Simulation summary

According to LDA, the (010) surface plane of Si2GeN4 (P2_1/m) (t_film = 5.9 Å) has an ionization potential (IP) of 6.43 eV.

According to PBEsol, the (100) surface plane of Si5C (I-4m2) (hydrogen-terminated film, 5.4 Å thick) has an ionization potential (IP) of 4.10 eV.

According to r2SCAN, the (010) surface plane of Ga3AlAs2P2 (Cm) (t_film = 7.9 Å) has an ionization potential (IP) of 5.51 eV.

According to HSE06@PBE, the (110) surface plane of alpha-caesium chloride (t_film = 8.6 Å) has an ionization potential (IP) of 6.40 eV. Experiment gives CsCl (Pm-3m) an ionisation energy of 7.71 eV (photoelectric threshold).

According to HSE06@PBE, the (100) surface plane of Ga3Al2P4As (Imm2) (t_film = 7.9 Å) has an ionization potential (IP) of 5.88 eV.

At the BLYP level, the (10-10) surface of wurtzite AlP (P63mc) (16.7 Å film) shows an ionization potential (IP) of 5.46 eV.

According to revPBE, the (100) surface plane of t-zirconium(IV) oxide (t_film = 5.4 Å) has an ionization potential (IP) of 4.81 eV.

At the PBEsol level, the (010) surface plane of Ta2O5 (ditantalum pentoxide) (Pmmn) (t_film = 6.5 Å) shows an ionization potential (IP) of 5.65 eV.

At the PBEsol level, the (11-20) surface plane of InGa2P3 (P3m1) (t_film = 7.9 Å) shows an ionization potential (IP) of 5.32 eV.

At the SCAN level, a two-dimensional (2D) nanosheet of AlBN2 shows an ionization potential (IP) of 5.53 eV.

At the revPBE+D3(BJ) level, the (010) surface plane of LiSbSe2 (P2_1/m) (t_film = 17.2 Å) shows an ionization potential (IP) of 4.73 eV.

According to r²SCAN+D3(BJ), the (11-20) surface plane of AlB2P2As (P3m1) (t_film = 8.7 Å) has an ionization potential (IP) of 5.33 eV.

According to HSE06@PBE, the (10-11) surface of corundum-type In2O3 (R-3c) (4.6 Å film) has an ionization potential (IP) of 7.17 eV. Experiment gives In2O3 (Ia-3) an ionisation energy of 8.15 eV.

At the r2SCAN level, the (100) surface plane of anhydrite (anhydrous calcium sulfate) (t_film = 3.5 Å) shows an ionization potential (IP) of 7.45 eV.

According to LDA, a sheet of As2SSe2 (Cm) (1 layer) (remark: doubtful) has an ionization potential (IP) of 5.23 eV.

At the PBEsol level, the (100) surface of anatase HfO2 (I41/amd) (6.0 Å film) shows an ionization potential (IP) of 6.39 eV.

According to rSCAN, the (100) surface plane of ordered Ge0.5Si0.5O2 (Cmmm) (t_film = 9.2 Å) has an ionization potential (IP) of 8.26 eV.

According to PBE, the (11-20) surface plane of In3GaAlSb5 (R3m) (t_film = 6.8 Å) has an ionization potential (IP) of 4.68 eV.

According to LDA, a two-dimensional (2D) nanosheet of InS (indium(II) sulfide) (R3m) (4L) has an ionization potential (IP) of 6.08 eV.

According to PBE, the (100) surface plane of ordered Hf0.5Ti0.5O2 (Pmn2_1) (t_film = 7.8 Å) has an ionization potential (IP) of 7.37 eV.

According to LDA, a two-dimensional (2D) nanosheet of ScGe2SbSe5 (P3m1) (1 ML) (remark: doubtful) has an ionization potential (IP) of 6.41 eV.

At the HSE06 level, the (11-20) surface plane of In3PAsSb (P3m1) (t_film = 8.7 Å) shows an ionization potential (IP) of 5.25 eV.

At the HSEsol level, a two-dimensional (2D) nanosheet of CrOBr (chromium oxide bromide) shows an ionization potential (IP) of 6.93 eV.

According to r2SCAN, the (010) surface plane of ordered Hf0.5Zr0.5O2 (P2_1/m) (t_film = 7.1 Å) has an ionization potential (IP) of 6.08 eV.